[DFT-PBEsol] ordered Na₀.₂₅Li₀.₇₅CN (Pm, no. 6): alloy formation enthalpy from the Pnma parent compounds LiCN and NaCN = 5.466 meV/atom